1. gaseous W(CO)4(thf), name: tetracarbonyl(tetrahydrofuran)tungsten: G0W0@ωB97X-D3(BJ)//ωB97X-D3(BJ) (remark: not checked against measurements) BE of occupied level 25 (levels counted from the highest, degeneracies grouped) 26.5 eV, BE of occupied level 26 (levels counted from the highest, degeneracies grouped) 32.7 eV, BE of occupied level 27 (levels counted from the highest, degeneracies grouped) 33.6 eV, BE of occupied level 28 (levels counted from the highest, degeneracies grouped) 33.7 eV